First-principles data

Task: estimate the PBEsol result for CsRbScTlCl₆ (F4̄3m, No. 216) (remark: doubtful: the cell and its end members may not have kept one structure).
Answer: alloy formation enthalpy from the Fm3̄m parent compounds Cs₂ScTlCl₆ and Rb₂ScTlCl₆ 0.081 meV per atom